Calculated properties

## C15 TaV2 [Fd-3m]
WC results
density of states within about 0.4 eV of the Fermi level: 1.370 states/eV per atom

## Heusler MnCo2Si [Fm-3m], Sb substituting for Si, 1 in 8
HSE06 results
density of states within about 0.4 eV of the Fermi level: 0.262 states/eV per atom
spin polarisation near the Fermi level: 26.50 %
net spin moment of the cell: 41.33 μB
largest spin moment on one atom: 3.547 μB

## Ti8CN3 [P-4m2], neutral nitrogen vacancy defect (site 2 of 2), cell size N_atoms = 24
r²SCAN results
density of states within about 0.4 eV of the Fermi level: 0.651 states/eV per atom

## intermetallic IrPd2Zn5 [I4/mmm], neutral antisite palladium on the iridium sublattice, cell size N_atoms = 32
PBEsol results
density of states within about 0.4 eV of the Fermi level: 0.284 states/eV per atom

## intermetallic Mg2Pt3Pd8 [P-1], neutral palladium vacancy defect (next to 2 Mg, 8 Pd and 2 Pt), cell size N_atoms = 26
PBEsol results
density of states within about 0.4 eV of the Fermi level: 1.024 states/eV per atom

## potassium molybdenum arsenide (K2Mo3As3) [P-6m2], germanium substitutional on arsenic (site 1 of 2), 1 of 12 replaced
LDA results
density of states within about 0.4 eV of the Fermi level: 0.559 states/eV per atom

## barium nickel tin antimonide (BaNi2SnSb) [P4/nmm]
PBEsol results
density of states within about 0.4 eV of the Fermi level: 0.692 states/eV per atom

## intermetallic Ta7Mo [Pmmm]
r2SCAN+D3(BJ)-ATM results
density of states within about 0.4 eV of the Fermi level: 1.101 states/eV per atom

## magnesium cobalt germanide (MgCo4Ge6) [I-42m]
HSE06 results
density of states within about 0.4 eV of the Fermi level: 0.200 states/eV per atom

## Pt3Sn2 [Cmcm], In substituting for Sn (7-fold site), 1 in 12
r2SCAN+SOC results
density of states within about 0.4 eV of the Fermi level: 0.388 states/eV per atom

## magnesium iridium cobalt boride (Mg2Ir5CoB2) [P4/mbm], neutral iridium vacancy defect (4-fold site), cell size N_atoms = 40
r²SCAN results
density of states within about 0.4 eV of the Fermi level: 0.389 states/eV per atom
spin polarisation near the Fermi level: -18.70 %
net spin moment of the cell: 10.3 μB
largest spin moment on one atom: 2.188 μB

## AuTeSe [P2/c], neutral gold vacancy defect (4-fold site), cell size N_atoms = 24
HISS results
density of states within about 0.4 eV of the Fermi level: 0.288 states/eV per atom

## scandium silicide (Sc3Si5) [P1], neutral silicon vacancy defect (3-fold site), cell size N_atoms = 32
r²SCAN results
density of states within about 0.4 eV of the Fermi level: 0.372 states/eV per atom

## Fe4Co2PtNi [P4/mmm], neutral Fe-on-Co antisite, 32-atom cell
r²SCAN results
density of states within about 0.4 eV of the Fermi level: 0.778 states/eV per atom
spin polarisation near the Fermi level: -66.49 %
net spin moment of the cell: 64.26 μB
largest spin moment on one atom: 2.931 μB

## V2GaC MAX phase, iridium substitutional on gallium, 25% Ir substitution
MS-B86bl results
density of states within about 0.4 eV of the Fermi level: 0.544 states/eV per atom

## tin selenide (Sn3Se4) [R-3m], neutral interstitial oxygen atom, cell size N_atoms = 28
rVV10 results
density of states within about 0.4 eV of the Fermi level: 0.444 states/eV per atom